Calculated properties

* cubic Y₃Sc₂Ga₃O₁₂ in Ia3̄d: an independent-particle absorption spectrum (r2SCAN, shifted to HSE06's gap) birefringence at 589 nm (if below the direct band gap) 0.000, refractive index n at 589 nm (below the direct band gap) 1.93, calculated absorption onset relative to the band gap 0.02 eV, birefringence (λ = 589 nm) 0.000, RI at 589 nm 1.932 [measured: refractive index 1.92 (garnet, at 1064 nm)]
* rhombohedral Al₆WO₁₂ in R3̄: HSE06 calculated electronic band gap 4.61 eV
* tetragonal ordered Cs₀.₅Na₀.₅F in P4/nmm: r2SCAN+rVV10 calculated electronic band gap 6.62 eV
* ScRu2B3 in Cmcm: r2SCAN density 7.35 g/cm^3, ΔE vs. competing phases 13 meV atom⁻¹, cohesive energy of the solid 6.54 eV atom⁻¹, density of states at the Fermi energy 0.25 per eV per atom
* trigonal Pt₅Ag₇ in P3̄m1: vdW-DF3-opt2 enthalpy of formation -0.04 eV atom⁻¹
* orthorhombic Sr₂Si: r2SCAN r2SCAN-BTE κ_l ∥ a at 300 K 1.39 W/(m·K), phonon thermal conductivity along b at 300 K from r²SCAN Boltzmann transport calculations 1.65 W/(m·K), lattice thermal conductivity κ_L in the c direction at 300 K from the phonon BTE with the r2SCAN functional 1.51 W/(m·K), Λ at κ_cum/κ_L = 0.5 (r2SCAN phonon BTE, 300 K) 15.8 nm, mean κ_lat at 300 K with no phonon–isotope scattering (r2SCAN phonon BTE) 1.53 W/(m·K), relative weight of four-phonon processes in the scattering of heat-conducting phonons at 300 K (r2SCAN Boltzmann transport) 9.4 %
* Mg3ZnS4 in I-42m, temperature: 300: HSE06 lattice thermal conductivity along the c axis at 300 K (BTE, HSE06) 15.41 W/(m·K)
* Ba3V2O8 in R-3m: r2SCAN density 5.16 g/cm^3, ΔE vs. competing phases -141 meV atom⁻¹, cohesive energy of the solid 6.08 eV atom⁻¹ [measured: density 5.14 g/cm³ (hexagonal, 298 K)]
* monoclinic Rb₂Sb₄S₇ in P2₁/c: HSE06 frequency of the highest optical mode at Γ calculated with the HSE06 hybrid functional, neglecting LO–TO splitting 359 1/cm
* triclinic Gd₃CuO₆ in P1̄, gap: HSE06, wavelength: 589, thickness: 30: r2SCAN+U with independent particles and HSE06's gap, at long wavelengths static refractive index in the independent-particle approximation 2.27, long-wavelength birefringence in the independent-particle approximation 0.423
* Sr3Mg4Ge4 in Immm: r2SCAN+rVV10 volume per atom 24.0 Å3/atom
* orthorhombic Rb₂TiTeS₂ in Cmcm: r2SCAN+rVV10 shear modulus G 15 GPa, elastic modulus 38 GPa
* tetragonal CaIr₂GaSi in P4/nmm, (103) facet: r2SCAN surface energy 1.57 J/m²
* YAlO3 in Pnma: r2SCAN+rVV10 r2SCAN-BTE κ_l ∥ a at 300 K 10.37 W/(m·K), phonon thermal conductivity along b at 300 K from r²SCAN Boltzmann transport calculations 13.01 W/(m·K), lattice thermal conductivity κ_L in the c direction at 300 K from the phonon BTE with the r2SCAN functional 12.58 W/(m·K), Λ at κ_cum/κ_L = 0.5 (r2SCAN phonon BTE, 300 K) 83.3 nm, mean κ_lat at 300 K with no phonon–isotope scattering (r2SCAN phonon BTE) 12.02 W/(m·K), relative weight of four-phonon processes in the scattering of heat-conducting phonons at 300 K (r2SCAN Boltzmann transport) 3.6 % [measured: thermal conductivity 11 W/(m K) (orthorhombic, single crystal, 300 K, undoped)]
* tetragonal ordered MgSe₀.₂S₀.₈ in I4/mmm: r2SCAN, of the electrons alone, at long wavelengths refraction index 2.249, optical birefringence 0.004
* monoclinic LiNd₆O₄(BO₃)₃F₂ in C2/c: r2SCAN shear modulus G 60 GPa, elastic modulus 157 GPa
* tetragonal TiMo₇ in P4/mmm, (102) facet: r2SCAN surface energy 3.13 J/m²
* melilite-type Er₂Be₂GeO₇: r2SCANh high-frequency dielectric constant 3.41, lowest optical phonon frequency at Γ 87 1/cm, highest zone-centre phonon wavenumber with the longitudinal-optical (LO) correction 1044 1/cm
* AlB2 in P6/mmm: r2SCAN width of the transparency window above the lowest plasmon 0.70 eV, width of the photon-energy range with indefinite permittivity 0.17 eV, chroma in the L*a*b* color space 14, lightness L* 81, red–green coordinate a* 5, color coordinate b* 13
* monoclinic ZnSiAsP in Cc, temperature: 300, mass of: P, mass: 74.9: Boltzmann equation in r2SCAN, with P's mass set to 74.9 wave-like tunneling fraction of the lattice thermal conductivity at 300 K from the Boltzmann transport equation in r2SCAN with the mass of one element altered 0.51 %, four-phonon contribution to the total scattering rate of heat-carrying phonons at 300 K with one element's mass modified (BTE, r2SCAN) 7.8 %, phonon mean free path at 50% cumulative lattice thermal conductivity at 300 K (BTE, r2SCAN, one element's mass changed) 267.9 nm, a-axis lattice thermal conductivity κ_lat at 300 K with mass substitution on one element (r2SCAN, phonon BTE) 24.80 W/(m·K), phonon thermal conductivity along the b axis at T = 300 K from r²SCAN Boltzmann transport calculations with the mass of one atomic species modified 23.77 W/(m·K), phonon thermal conductivity in the c direction at 300 K from the BTE with r2SCAN force constants and one element assigned a different mass 24.71 W/(m·K)
* cubic ErCu₂In in Fm3̄m: PBEsol shear modulus G 47 GPa, elastic modulus 121 GPa
* orthorhombic Ti₃S in Cmcm: r2SCAN, from the Fermi surface mean intraband plasma frequency 2.47 eV
* monoclinic Pb₃TiO₅ in P2₁, carriers: electrons: HSE06 with spin-orbit coupling where it matters, at 300 K n-type DOS effective mass m_d* at the HSE06 level 2.67 m_0
* hexagonal TiCrIr₂B₂ in P6̄2m: r2SCAN B_0 268 GPa
* Ba3P6O6N8 in P-3: a calculation of effective masses (r2SCAN on HSE06's structure, without spin-orbit coupling) (remark: or more) effective hole mass m_h* along the direction of largest mass 50 m_0
* Tl2PbZrSe4 in C2/c: PBEsol, with the gap widened to HSE06's electronic part of the relative permittivity after widening the bandgap to that of HSE06 11.0, static dielectric constant with the band gap corrected to the HSE06 value 38.2
* cubic CaRh₃C in Pm3̄m, (110) facet: r2SCAN surface energy 1.78 J/m²
* hexagonal MoRu₃ in P6₃/mmc: r2SCAN total magnetic moment per atom 0.00 μB/atom
* rhombohedral InGeTe₃ in R3̄, temperature: 600, bands: hse06, carriers: holes, doping: 19: perturbation theory (r2SCAN) optical dielectric constant (AMSET input) 11.8
* orthorhombic Sc₄C₂S in Cmcm: r2SCAN enthalpy of formation -1.09 eV atom⁻¹
* monoclinic In₃AsTe₃ in Cm: r2SCAN (remark: without scattering by electrons) r2SCAN-BTE κ_l ∥ a at 300 K 1.94 W/(m·K), phonon thermal conductivity along b at 300 K from r²SCAN Boltzmann transport calculations 3.48 W/(m·K), lattice thermal conductivity κ_L in the c direction at 300 K from the phonon BTE with the r2SCAN functional 1.87 W/(m·K), mean κ_lat at 300 K with no phonon–isotope scattering (r2SCAN phonon BTE) 2.43 W/(m·K), maximum directional lattice thermal conductivity at 300 K from the Boltzmann transport equation with r2SCAN 3.48 W/(m·K)
* tetragonal ScPt₇Ge₂ in I4/mmm: r2SCAN density 15.89 g/cm^3, ΔE vs. competing phases 14 meV atom⁻¹, cohesive energy of the solid 5.88 eV atom⁻¹, density of states at the Fermi energy 0.27 per eV per atom